First-principles data

r2SCAN+rVV10 predicts that the platinum(111)/1L platinum ditelluride junction has an energy per unit area to separate the interface into unrelaxed slabs of 1.757 J/m², an equilibrium interlayer distance deq of 2.40 Å, a work function Φ of the contact of 5.901 eV and a change in E_vac after adding the 2D layer of -1.163 eV.
r2SCAN+rVV10 gives the titanium disulfide/1L tin monosulfide junction an energy per unit area to separate the interface into unrelaxed slabs of 0.406 J/m², an equilibrium interlayer distance deq of 2.956 Å, a work function Φ of the contact of 5.918 eV and a change in E_vac after adding the 2D layer of -0.949 eV.
r2SCAN+rVV10 gives the tantalum(111)/1L MoSi2N4 junction an energy per unit area to separate the interface into unrelaxed slabs of 0.618 J/m², an equilibrium interlayer distance deq of 2.531 Å, a work function Φ of the contact of 3.939 eV and a change in E_vac after adding the 2D layer of -0.530 eV.
r2SCAN+rVV10 predicts that monolayer phosphorene on Ru(10-10) (remark: the sheet didn't stay whole) has an energy per unit area to separate the interface into unrelaxed slabs of 5.229 J/m², an equilibrium interlayer distance deq of 1.492 Å, a work function Φ of the contact of 4.861 eV and a change in E_vac after adding the 2D layer of -0.446 eV.
r2SCAN+rVV10 gives the chromium(110)/1L bismuth oxyiodide junction an energy per unit area to separate the interface into unrelaxed slabs of 0.854 J/m², an equilibrium interlayer distance deq of 2.477 Å, a work function Φ of the contact of 5.002 eV and a change in E_vac after adding the 2D layer of -0.826 eV.
r2SCAN+rVV10 predicts that the gold(110)/1L WSSe (S side down) junction has an energy per unit area to separate the interface into unrelaxed slabs of 0.749 J/m², an equilibrium interlayer distance deq of 2.52 Å, a work function Φ of the contact of 5.080 eV and a change in E_vac after adding the 2D layer of -1.229 eV.
r2SCAN+rVV10 predicts that the tungsten(110)/1L α-In2Se3 (octahedral indium down) junction (remark: the sheet didn't stay whole) has an energy per unit area to separate the interface into unrelaxed slabs of 5.135 J/m², an equilibrium interlayer distance deq of 1.966 Å, a work function Φ of the contact of 4.993 eV and a change in E_vac after adding the 2D layer of -0.732 eV.
r2SCAN+rVV10 predicts that monolayer arsenene on IrO2(110) (remark: the sheet didn't stay whole) has an energy per unit area to separate the interface into unrelaxed slabs of 1.572 J/m², an equilibrium interlayer distance deq of 1.47 Å, a work function Φ of the contact of 5.972 eV and a change in E_vac after adding the 2D layer of -1.616 eV.